ωB97M-V/SMD//B3LYP-D4 with no outer waters gives [Pt(C₃H₂O₄)(OH)₂(H₂O)₂] in water (octahedral, singlet, ligand bound by 2 carboxyl O; ligand, in any protonation state: malonate) a lowest Pt–O(carboxyl) Wiberg bond index of 0.37, a largest Wiberg index of the Pt–O bonds to carboxyl donor atoms of 0.51, a minimum platinum–hydroxide Wiberg bond index of 0.54, a largest Pt–O(hydroxo) Wiberg bond index of 0.63, a WBI_min(Pt–OH2) of 0.27 and a maximum platinum–water bond order (Wiberg) of 0.33.